First-principles data

| Compound | Case | Theory | Remark | Result |
|---|---|---|---|---|
| low quartz (silica) | V_O–V_O, charge +1, spin 1/2, about C1 symmetry, nucleus: Si with 4 O at 1.61 to 1.62 Å, 3.07 Å from the atom with the most spin | HSE06 hybrid DFT | this charge is never the stable one | atomic spin population (Voronoi partitioning) 0.007 electrons; site-projected net spin of s character (PAW sphere) 0.003 electrons; site-projected net spin of p character (PAW sphere) 0.004 electrons; Nd↑ − Nd↓ in the atom's PAW sphere 0.001 electrons |
| beta-silicon nitride | B_Si–C_N, charge -1, spin 1/2, on the N site with 3 Si at a mean 1.73 Å, about Cs symmetry, nucleus: Si with 3 N at 1.74 to 1.76 Å and 1 C at 1.82 Å, 1.82 Å from the atom with the most spin, mean of 2 alike | r2SCAN on HSE06 geometries | - | atomic spin population (Voronoi partitioning) 0.024 electrons |
| 4H-silicon carbide | Cl_C–Oᵢ, 4H polytype, charge 0, spin 1/2, on the quasi-cubic site of C, about Cs symmetry, nucleus: Si with 4 C at 1.87 to 1.89 Å, 4.83 Å from the atom with the most spin, mean of 2 alike | r2SCAN on HSE06 geometries | - | atomic spin population (Voronoi partitioning) 0.010 electrons |
| hafnon (hafnium silicate) | B_Si defect, charge +1, spin 1, about C2v symmetry, nucleus: Si with 4 O at 1.62 to 1.63 Å, 3.53 Å from the atom with the most spin, mean of 2 alike | HSE06 hybrid DFT | a lower, rearranged state exists | atomic spin population (Voronoi partitioning) -0.001 electrons |
| diamond cubic silicon | Au_Si–Oᵢ, charge 0, spin 1/2, about Cs symmetry, nucleus: Si with 4 Si at 2.35 to 2.36 Å, 2.36 Å from the atom with the most spin, mean of 2 alike | PBEsol on HSE06 geometries | - | atomic spin population (Voronoi partitioning) 0.039 electrons |
| cubic diamond (carbon) | Cu_C defect, charge +1, spin 1, about C3v symmetry, nucleus: Cu with 7 C at 1.79 to 2.48 Å, part of the defect and with the most spin | PBEsol on HSE06 geometries | - | atomic spin population (Voronoi partitioning) 0.406 electrons |
| sinoite (disilicon dinitride oxide) | Fe_Si defect, charge -2, spin 2, about C1 symmetry, nucleus: Fe with 1 O at 1.88 Å and 3 N at 1.98 Å, part of the defect and with the most spin | DD-PBE0 on HSE06 geometries | - | atomic spin population (Voronoi partitioning) 3.650 electrons |
| zinc-blende SiGe | Hᵢ defect, an ordered alloy, charge 0, spin 1/2, about C3v symmetry, nucleus: H with 1 Si at 1.58 Å, part of the defect, 4.33 Å from the atom with the most spin | PBEsol on HSE06 geometries | this charge is never the stable one; probably depends on the cell's size; sensitive to the k-mesh | atomic spin population (Voronoi partitioning) 0.013 electrons |